We ran PBEsol, Reuss's bound at 300 K on Al$_{2}$SiCN$_{2}$ (R3m) and found that its Reuss bulk modulus at 300 K by PBEsol is 200.5 GPa. When Ti$_{3}$Fe$_{10}$Si$_{7}$ (I4/mmm) is calculated with PBE, the formation energy is -0.61 eV per atom. We ran r²SCAN0 on Be$_{2}$Al$_{2}$O$_{5}$ (C2/m) and found that its volume is 7.7 Å³ per atom. We ran r2SCAN on Y$_{3}$Au$_{7}$In$_{2}$ (I4/mmm) and found that its volume is 20.6 Å³ per atom. We ran r2SCAN on KMoReO$_{6}$ (P4/mmm) (non-spin-polarized) and found that its formation energy is -2.00 eV per atom. We ran r2SCAN on SrCaGa$_{2}$Al$_{2}$ (P-6m2) and found that its formation energy is -0.44 eV per atom. When MnBO$_{3}$ (R-3) is calculated with PBE, the formation energy is -1.98 eV per atom. We ran r2SCAN on NiCrO(PO4) (C2/c) and found that its density is 4.34 g/cm³, its energy above competing phases is -24 meV/atom and its cohesive energy is 5.37 eV/atom. When Mn5H2F8 (I41md) is calculated with r²SCAN+U, the net magnetic moment is 0.00 μB per atom. When Ba(IO$_{3}$)$_{2}$ (Pa-3) is calculated with HSEsol, the net magnetic moment is 0.00 μB per atom. We ran r²SCAN linear response, Monte Carlo on VReCl$_{6}$ (R3) (transition: Néel) and found that its Néel temperature by linear response is 219 K. When Co$_{2}$P (P4/nmm) is calculated with r²SCAN+rVV10, the formation energy is -0.37 eV per atom. In experiments on Co2P (Pnma), the formation enthalpy is -45 kcal/mol (298 K). When MnFeCo4AlSi (P4/mmm) is calculated with r2SCAN, the volume is 11.1 Å³ per atom. When CsSnCl$_{3}$ (R-3c) is calculated with PBE, the formation energy is -1.48 eV per atom. We ran r2SCAN on Ni2AlSi3 (P-4m2) and found that its density is 4.78 g/cm³, its energy above competing phases is -27 meV/atom, its cohesive energy is 4.96 eV/atom and its states at Fermi level is 0.17 per eV per atom. We ran r²SCAN+U on TiVF$_{6}$ (P312) and found that its lead of parallel spins with both orders on one structure is 16.0 meV per magnetic atom, its change of the lead of parallel spins for each 1% more volume is -0.65 meV per magnetic atom, its excess volume of parallel spins over the opposed order is -0.18 % and its size of the moments with parallel spins over that in the opposed order is 1.09. We ran PBE on SbOF (P2$_{1}$3) and found that its net magnetic moment is 0.00 μB per atom. We ran PBE on NaFe2F5 (P21/m) and found that its largest atomic moment is 3.41 μB, its magnetisation is 0.00 T and its lead of parallel spins over the best other order is -10 meV per magnetic atom. We ran HSE06 on Li$_{2}$CaMgBi$_{2}$ (P-4m2) and found that its calculated least direct gap is 1.29 eV. We ran r2SCAN on Fe$_{2}$SiP (Pmn2$_{1}$) and found that its density is 6.13 g/cm³, its energy above competing phases is 50 meV/atom, its cohesive energy is 4.66 eV/atom and its states at Fermi level is 0.39 per eV per atom. We ran r²SCAN+U on Na3Mn2Cl5F2 (C2/m) and found that its net magnetic moment is 0.00 μB per atom. When BaCrS$_{2}$ (P4/nmm) is calculated with r²SCAN+rVV10, the density is 4.39 g/cm³, the energy above competing phases is 9 meV/atom and the cohesive energy is 4.70 eV/atom. We ran r2SCAN on NaInSn$_{2}$ (C222$_{1}$) and found that its volume is 30.3 Å³ per atom. When RuBe2 (P-62m) is calculated with r2SCAN, the net magnetic moment is 0.00 μB per atom.